Formula  Symmetry  Method  Remark  Magnetic moment per atom [Bohr magnetons per atom]
ThIr3B2  P6/mmm  DFT-PBE  -  0.00
LiGe₂N₃  Cmc2₁  DFT (r2SCAN)  -  0.00
CoBe₃  Pm-3m  DFT-PBE  -  0.00
ScZrNi₂Pb₂  R3m  DFT (r2SCAN)  -  0.00
LaRuGe₃  I4mm  DFT (r2SCAN)  -  0.00
ZnIn2Al2O7  R3m  DFT (r2SCAN)  -  0.00
RbSmO₂  R-3m  DFT (r2SCAN)  4f moments left out  0.00
La₂O₂Se  P-3m1  r²SCAN+rVV10  -  0.00
cubic CsSnCl3  Pm-3m  r²SCAN+rVV10  -  0.00
AcRu₂B₂  Fddd  DFT-PBE  -  0.00
CdI2  P21/c  r²SCAN+rVV10  -  0.00
TlGaSe₂  I-4m2  HSE06+D3  -  0.00
perovskite-type ScRh₃B  -  DFT (r2SCAN)  -  0.00
Sr₂BiI₂  P-3m1  rev-vdW-DF2  -  0.00
Th₃Rh  Cmcm  DFT (r2SCAN)  -  0.00
IrSi  P63/mmc  DFT-PBE  -  0.00
MgSiO₃  C222₁  DFT (r2SCAN)  -  0.00
NdOsSi₃  I4mm  DFT (r2SCAN)  4f moments left out  0.00
Ba₂As₂O₇  Pnma  DFT (r2SCAN)  -  0.00
BaPt  P-6m2  DFT-PBE  -  0.00
CrOCl  Pmmn  r²SCAN+rVV10  the magnetic order is undecided  1.00
Ir₂ZnB₂  I4/mmm  DFT (r2SCAN)  -  0.00
BiCuO2  C2/c  r²SCAN+rVV10  -  0.00
PaRuSi2  Cmcm  DFT (r2SCAN)  -  0.00